Simulation summary

bare InP(110) surface, O atom (bonded to Ru, and to In of the surface; one of 2 alike) of intact adsorbed RuO4, surface coverage 0.68 nm⁻²; r2SCAN+rVV10 (remark: partly dissociated, with a bond stretched by over 18%; at best metastable, as a reacted form is lower); length of the O–Ru bond: 1.74 Å; O–In bond length to the surface: 2.23 Å; height relative to the topmost heavy atom of the surface before adsorption: 1.6 Å
Si₀.₅Ge₀.₅(100) with Si–OH and Ge–H on every dimer, alternating sides along the dimer row, O atom (bonded to Ru, and to Si of the surface; one of 2 alike) of intact adsorbed RuO4, surface coverage 0.82 nm⁻²; r2SCAN+rVV10 (remark: one random arrangement of the alloy; at best metastable, as a reacted form is lower; a bond of the surface opens); length of the O–Ru bond: 1.89 Å; O–Si bond length to the surface: 1.75 Å; height relative to the topmost heavy atom of the surface before adsorption: 0.6 Å